DFT results

* Pd2B (space group Pnnm), +2% uniaxial strain along [001], other dimensions held: HSE06 hybrid DFT lowest optical phonon at the zone centre (negative if imaginary) 84.89 cm⁻¹
* ordered Mg₀.₇₅Hg₀.₂₅S₀.₅Se₀.₅ (space group #160): HSEsol calculated smallest direct gap 2.023 eV
* Ga2PAs (space group P3m1): HISS lowest optical phonon at the zone centre (negative if imaginary) 46.00 cm⁻¹
* MgNbCo₂ (space group #123): HSEsol calculated band gap 0.00 eV
* ordered ZrSn₀.₅Ge₀.₅O₄ (space group #65): rSCAN hole mass (harmonic mean over directions) 1.773 m_e
* TiMnCoSn (space group F-43m), +3% biaxial strain in the (001) plane, other dimensions held: LAK calculated band gap 0.30 eV
* Ti₂TaAl₃ (space group #10): PBEsol+DMFT largest lasting moment of a d shell in the paramagnet 0.209 μB, largest instantaneous moment of a d shell 1.632 μB, mass enhancement of the quasiparticles 1.170
* K₃LuBrCl₅ (space group #1): HSE06 hybrid DFT elastic Debye temperature 160.7 K
* ordered Sc₀.₇₅In₀.₂₅N (space group #139): DFT (PBEsol) (remark: without LO-TO splitting) highest zone-center phonon 521 cm⁻¹
* ordered Ca₄Sn₀.₅Ge₀.₅P (space group #139): LDA (VWN) (remark: doubtful: it includes the strain energy of another functional's geometry) energy of mixing from Ca4GeP and Ca4SnP in the P4/mmm structure 3.129 meV/atom
* Ba₂V₃O₉ (space group #4), +1% (001) biaxial strain: DFT (PBEsol) largest spin moment on one atom 0.713 μB, energy relative to the unstrained cell 1.073 meV/atom, mean in-plane stress, positive in tension 1.155 GPa
* WNbMoAl (space group P4mm): DFT (PBEsol) volume 15.9 Å³ per atom
* V4C (space group I41/amd): vdW-DF3-opt2 density of states within about 0.2 eV of the Fermi level 0.705 states/eV per atom
* ordered In₀.₅Ga₀.₅Y₂N₃ (space group #8): r2SCAN meta-GGA lattice constant a 11.93 Å, lattice constant b 3.800 Å, lattice constant c 8.404 Å, density 5.445 g/cm³, mean distance to the nearest neighbour 2.154 Å, β of the conventional cell 92.11 °
* InGa5P4As2 (space group P3m1): r2SCAN meta-GGA calculated band gap 0.85 eV
* wurtzite CdS (space group P63mc), +4.5% biaxial strain in the (0001) plane, other dimensions held: mBJ calculated smallest direct gap 2.466 eV; vs experimental value: unstrained CdS (P63mc): band gap 2.42 eV (bulk)